Computed values

Crystal & Theory & Remark & Forward activation barrier from the adsorbed reactant [eV] \\
\hline
loss of one H atom from adsorbed CH$_3$NHCCH$_2$ to the Ru(0001) surface, leaving CH$_2$CNHCH$_2$* and H* & rev-vdW-DF2 & this method missed its lab check & 0.69 \\